When Cu2ZnSiTe3S (Pc) is calculated with DFT-HSE06, the calculated smallest direct gap is 1.274 eV.
We ran PET-OMat-S (machine-learned potential) on Nb3W4Mo (I4/mmm) (I4/mmm order with 50% unlike pairs) and found that its formation energy is -0.03 eV per atom.
We ran TM on AlW5Ti6 (No. 71) and found that its density of states within about 0.4 eV of the Fermi level is 1.132 states/eV per atom.
We ran DFT-PBEsol on Eu2SnSeTe2 (Immm) and found that its lattice constant a is 4.376 Å, its lattice constant b is 6.303 Å, its lattice constant c is 13.37 Å, its density is 6.814 g/cm³ and its mean distance to the nearest neighbour is 3.079 Å.
We ran DFT-HSE06 on BeCd3Se4 (No. 160) and found that its calculated band gap is 1.79 eV.
We ran DFT-r2SCAN on NiVAs (No. 62) (+2% strain applied along the [100] axis) and found that its lattice constant a is 6.285 Å, its lattice constant b is 3.486 Å, its lattice constant c is 7.090 Å, its density is 7.891 g/cm³, its mean distance to the nearest neighbour is 2.362 Å and its shortest distance from As to its first shell of neighbours is 2.277 Å.
We ran DFT-r2SCAN on Pb3Zn2S2Te3 (Cm) (remark: doubtful: it includes the strain energy of another functional's geometry) and found that its formation energy is -0.50 eV per atom.
When C16H6Cl2N4 (P21/c) (at 1.5 GPa) is calculated with r2SCAN+D4, the calculated band gap is 1.48 eV.
When GaNiSc (No. 189) (-1.5% strain applied along the [1-100] axis) is calculated with DFT-PBEsol, the calculated band gap is 0.00 eV.
When InMn2Rh3 (P4/mmm) (+1.6% uniaxial strain along [001]) is calculated with PBEsol+DMFT, the largest lasting moment of a d shell in the paramagnet is 3.822 μB and the largest instantaneous moment of a d shell is 3.949 μB.
We ran WC on AlNi2Cd (No. 123) and found that its density of states within about 0.2 eV of the Fermi level is 0.542 states/eV per atom and its mean Fermi velocity is 5.220 10⁵ m/s.
When Al4Ni3Rh (No. 123) is calculated with DFT-r2SCAN, the density is 6.603 g/cm³, the mean distance to the nearest neighbour is 2.489 Å, the lattice constant a is 5.800 Å, the lattice constant c is 2.893 Å and the mean distance from the Rh site to its 8 nearest neighbours is 2.550 Å.
We ran DFT-r2SCAN on full-Heusler Ru2TiSi (+1% strain applied along the [110] axis) and found that its energy relative to the unstrained cell is 1.350 meV/atom and its uniaxial stress, positive in tension is 3.535 GPa.
When ilmenite-type ZnGeO3 (R-3) is calculated with DFT (LDA), the electron effective mass is 0.24 electron masses.
When Sn3Ag4Ba2As (No. 115) is calculated with DFT-r2SCAN, the density is 7.219 g/cm³, the mean distance to the nearest neighbour is 2.964 Å, the lattice constant a is 4.837 Å, the lattice constant c is 11.18 Å and the mean distance from the As site to its 4 nearest neighbours is 2.788 Å.
When AlIrO4 (No. 109) (-2% strain applied along the [110] axis) is calculated with DFT-r2SCAN, the volume is 9.7 Å³ per atom.
When WTi2P2 (No. 127) is calculated with DFT-r2SCAN, the elastic constant C33 is 293.4 GPa, the elastic constant C44 is 123.2 GPa, the Poisson's ratio (Hill average) is 0.254, the longitudinal speed of sound in a polycrystal is 6.452 km/s, the transverse speed of sound in a polycrystal is 3.707 km/s and the elastic Debye temperature is 507.7 K.
We ran DFT-r2SCAN on ordered Si0.5Sn0.5 (No. 186) and found that its shear modulus (Hill average) is 42.41 GPa, its Young's modulus (Hill average) is 104.1 GPa, its elastic constant C11 is 126.8 GPa, its elastic constant C12 is 37.84 GPa and its elastic constant C13 is 24.48 GPa.
We ran DFT-PBEsol on SnS3 (No. 129) and found that its density is 4.370 g/cm³, its mean distance to the nearest neighbour is 2.579 Å, its lattice constant a is 3.592 Å, its lattice constant c is 12.66 Å and its mean distance from the S site to its 6 nearest neighbours is 2.789 Å.
We ran HLE16 on C9H5N (P-1) (at 1 GPa) and found that its calculated smallest direct gap is 3.076 eV.
We ran MEAM (force field) on A15 PtV3 (under biaxial strain of +1% in the (001) plane) and found that its energy relative to the unstrained cell is 2.667 meV/atom and its mean in-plane stress, positive in tension is 3.004 GPa.
We ran PET-OMAD-S (machine-learned potential) on In5C3N (No. 186) (under biaxial strain of +1.5% in the (10-10) plane) and found that its volume is 17.0 Å³ per atom.
We ran DFT (LDA) on SnSi5C6 (R3) (-2% uniaxial strain along [0001]) and found that its calculated band gap is 2.34 eV.
We ran PBEsol+DMFT on V2CdSe4 (No. 12) (at the lattice parameters of MgV2Se4) and found that its largest lasting moment of a d shell in the paramagnet is 0.866 μB, its largest instantaneous moment of a d shell is 2.011 μB and its mass enhancement of the quasiparticles is 1.967.
We ran DFT-r2SCAN on Co2YCaSi (No. 44) (at the lattice parameters of CaYCo2Ga) and found that its density of states within about 0.2 eV of the Fermi level is 0.879 states/eV per atom, its shear modulus (Hill average) is 31.92 GPa, its Young's modulus (Hill average) is 83.66 GPa, its Poisson's ratio (Hill average) is 0.311, its longitudinal speed of sound in a polycrystal is 4.826 km/s and its transverse speed of sound in a polycrystal is 2.530 km/s.
We ran DFT-PBEsol on RuLaC2 (No. 63) (applied [001]–[100] shear of +3%) and found that its calculated band gap is 0.00 eV.
We ran DFT-PBEsol on HfZnN2 (No. 156) and found that its shear modulus (Hill average) is 92.24 GPa, its Young's modulus (Hill average) is 240.3 GPa, its elastic constant C11 is 384.7 GPa, its elastic constant C12 is 134.2 GPa and its elastic constant C13 is 103.2 GPa.
When AlHf4C3 (No. 194) ((11-20) biaxial strain, ε∥ = +1%, ε⊥ = 0) is calculated with DFT-r2SCAN, the density of states within about 0.4 eV of the Fermi level is 0.211 states/eV per atom, the energy relative to the unstrained cell is 3.926 meV/atom and the mean in-plane stress, positive in tension is 4.247 GPa.
We ran DFT-PBEsol on RuO2 (Pa-3) and found that its density of states within about 0.4 eV of the Fermi level is 0.541 states/eV per atom, its shear modulus (Hill average) is 162.2 GPa, its Young's modulus (Hill average) is 415.2 GPa, its elastic constant C11 is 505.5 GPa, its elastic constant C12 is 219.0 GPa and its elastic constant C44 is 176.2 GPa. Measurements on it find a C44 of 144 GPa (cubic Pa-3, Brillouin scattering).
When CrRhPd6 (P4/mmm) (-2% biaxial strain in the (110) plane) is calculated with DFT-r2SCAN (remark: doubtful), the lattice constant a is 5.489 Å, the lattice constant c is 3.857 Å, the density is 11.35 g/cm³, the mean distance to the nearest neighbour is 2.698 Å, the shortest distance from Pd to its first shell of neighbours is 2.682 Å and the longest distance from Pd to its first shell of neighbours is 2.780 Å.
We ran DFT-HSE06 on cubic SnO2 (No. 205) (applied [110]–[001] shear of +1.12%) and found that its calculated band gap is 2.64 eV. Experimentally, unstrained SnO2 (rutile, P42/mnm) has a band gap of 3.7 eV.
When Ni7Li3 (C2/m) is calculated with DFT-PBEsol, the mean distance from the Li site to its 12 nearest neighbours is 2.468 Å.